DFT results

r2SCAN+rVV10 run on intermetallic Mg4PdAg2Sn (R-3m), Sn_Mg^0 center (14-fold site), 32 atoms per supercell finished: density of states within about 0.4 eV of the Fermi energy = 0.268 states/eV per atom
r2SCAN+D3(BJ) run on zirconium titanium telluride ZrTiTe6 (P-1) finished: density of states within about 0.4 eV of the Fermi energy = 0.306 states/eV per atom, mixing energy relative to ZrTe3 and TiTe3 in the P21/m structure = 9.532 meV per atom
GFN1-xTB (tight binding) run on TiSe2S (P21/m) finished: density of states within about 0.4 eV of the Fermi energy = 0.419 states/eV per atom
HSE06 hybrid DFT run on FePtNi2 (I4/mmm), neutral Fe-on-Ni antisite, 32-atom cell finished: density of states within about 0.4 eV of the Fermi energy = 0.288 states/eV per atom, spin polarization near the Fermi level = -31.86 %, cell spin magnetic moment = 46.03 Bohr magnetons, largest local magnetic moment (spin contribution) = 3.531 Bohr magnetons
HSE06 hybrid DFT run on Y2Au3Zn4Al (P-4m2) finished: density of states within about 0.4 eV of the Fermi energy = 0.391 states/eV per atom
MGGAC run on intermetallic La2Pt3IrSn4 (C222), V_La^0 center, 30 atoms per supercell finished: density of states within about 0.4 eV of the Fermi energy = 0.533 states/eV per atom
r2SCAN+rVV10 run on Bi2Te3-type In2Te3, Na_In center, site fraction 1/14 (remark: doubtful: the cells may differ in a second way, such as a distortion that only some of them made, so their differences needn't come from the stated change) finished: density of states within about 0.4 eV of the Fermi energy = 0.372 states/eV per atom
r2SCAN+SOC run on hafnium zirconium silver nitride Hf2ZrAgN (P4/mmm), Hf_Zr^0 center, 30 atoms per supercell finished: density of states within about 0.4 eV of the Fermi energy = 0.489 states/eV per atom
HSE06 hybrid DFT run on ScHfN2 (R-3m), neutral Hf vacancy, 28-atom cell finished: density of states within about 0.4 eV of the Fermi energy = 0.129 states/eV per atom
r2SCAN meta-GGA run on intermetallic MgSc2Al9 (P4/mmm), W_Sc center, site fraction 1/8 finished: density of states within about 0.4 eV of the Fermi energy = 0.375 states/eV per atom
r2SCAN meta-GGA run on Ca2CuO3 (Immm), Sn substituting for Ca, 1 in 10 finished: density of states within about 0.4 eV of the Fermi energy = 0.149 states/eV per atom
OFR2 run on Hf2AgCu (P4mm) finished: density of states within about 0.4 eV of the Fermi energy = 0.519 states/eV per atom
AM05 run on barium niobium sulfide Ba3Nb2S7 (I4/mmm), Ta_Nb center, site fraction 1/4 finished: density of states within about 0.4 eV of the Fermi energy = 0.266 states/eV per atom
rev-vdW-DF2 run on Ti3VC2P2 (P3m1) finished: density of states within about 0.4 eV of the Fermi energy = 0.475 states/eV per atom
DFT-LDA run on tantalum tungsten molybdenum sulfide Ta2WMoS8 (Imm2), O_S center (site 3 of 4), site fraction 1/16 finished: density of states within about 0.4 eV of the Fermi energy = 0.316 states/eV per atom
HSE06 hybrid DFT run on Sr2Ti2Bi2OF2 (Fmmm), Sb_Bi center, site fraction 1/8 (remark: doubtful: the cells may differ in a second way, such as a distortion that only some of them made, so their differences needn't come from the stated change) finished: density of states within about 0.4 eV of the Fermi energy = 0.075 states/eV per atom
GGA-PBEsol run on intermetallic Mg3YPd4 (P4/mmm), V_Mg^0 center (site 3 of 3), 32 atoms per supercell finished: density of states within about 0.4 eV of the Fermi energy = 0.408 states/eV per atom
optPBE-vdW run on intermetallic Ta2NbNi3Al6 (Cm) finished: density of states within about 0.4 eV of the Fermi energy = 0.677 states/eV per atom
r2SCAN meta-GGA run on Hf3ZrC2Sn2 (P3m1), V_C^0 center (next to 6 Hf), 32 atoms per supercell finished: density of states within about 0.4 eV of the Fermi energy = 0.411 states/eV per atom
v2-sregTM run on intermetallic MgScTa (Fmm2) (remark: doubtful: the average over energy may be far from the value at the Fermi level itself, and can even change the other way) finished: density of states within about 0.4 eV of the Fermi energy = 0.644 states/eV per atom
GGA-PBEsol run on intermetallic Mg2PdNi (P4/mmm), Co_Ni center, with 25% cobalt finished: density of states within about 0.4 eV of the Fermi energy = 0.438 states/eV per atom, spin polarization near the Fermi level = -4.61 %, cell spin magnetic moment = 0.231 Bohr magnetons, largest local magnetic moment (spin contribution) = 0.350 Bohr magnetons
r2SCAN meta-GGA run on tantalum tungsten molybdenum selenide TaW2MoSe8 (P-6m2) finished: density of states within about 0.4 eV of the Fermi energy = 0.206 states/eV per atom
r2SCAN meta-GGA run on intermetallic YPtCuGa2 (P4/nmm), Sc_Y center, site fraction 1/6 finished: density of states within about 0.4 eV of the Fermi energy = 0.493 states/eV per atom
r2SCAN-L run on intermetallic Mg6ZnGa (I4/mmm), Li_Ga center, site fraction 1/5 finished: density of states within about 0.4 eV of the Fermi energy = 0.372 states/eV per atom